Simulation summary

## unsupported 8-cation-layer Hf0.5Zr0.5O2 (100) slab cleaved from the tetragonal P42/nmc phase, indexed with a = 3.6 Å, b = 3.6 Å, c = 5.2 Å, Hf and Zr on alternating planes, each surface with 1 × (2 F in place of one O) per 37 Å²
one-shot HSE06 on r2SCAN+rVV10 orbitals and geometries results
remark: this method missed its lab check; it may have no barrier to the lower form; only metastable; the k-mesh can miss a band edge
ionisation energy I from bulk Ev (mean of top and bottom faces): 9.08 eV

## a free-standing (001) film of 6 cation layers cut from polar orthorhombic (Pca21) ZrO2, polar axis c, with 2 × (O replaced by 2 F) on each face per 27 Å² cell, faces named by its polarization as cut
one-shot HSE06 on r2SCAN+rVV10 orbitals and geometries results
remark: not checked against measurements; the film left that phase as it relaxed, and what it became depends on the search; the k-mesh can miss a band edge
surface ionization energy at the positive end of the polarization: 8.64 eV
E_vac − E_VBM at the negative polar surface: 8.64 eV
electron affinity χ of the positively poled surface: 2.98 eV
depth of the conduction band minimum below the vacuum level of the negative polar face: 2.98 eV
calculated VBM–CBM gap (counting any surface states): 5.7 eV